formula; symmetry; system; functional; remark; result
baddeleyite (zirconia); -; K(Zr); DD-RSH-CAM; -; "nearest-neighbour K–O distance, charge state -3 2.33 Å; K dopant offset from the lattice site at q = -3 0.14 Å"
bixbyite indium oxide; Ia-3, No. 206; K(i); DD-RSH-CAM; -; nearest-neighbour K–O distance, charge state +1 2.43 Å
monoclinic hafnium oxide; -; K(i); HSE06; this charge state isn't settled; nearest-neighbour K–O distance, charge state -1 2.23 Å
Cu2O; Pn-3m; interstitial K; HSE06; "the guest may have taken a host atom's site; this charge state isn't settled"; nearest-neighbour K–O distance, charge state +1 2.40 Å
Si2ON2; Cmc21; interstitial K; DD-RSH-CAM; this charge state isn't settled; "nearest-neighbour K–O distance, charge state -1 2.45 Å; nearest-neighbour K–O distance, charge state -2 2.47 Å; nearest-neighbour K–O distance, charge state -3 2.49 Å"
α-gallium oxide; R-3c, No. 167; K(i); HSE06; -; nearest-neighbour K–O distance, charge state +1 2.25 Å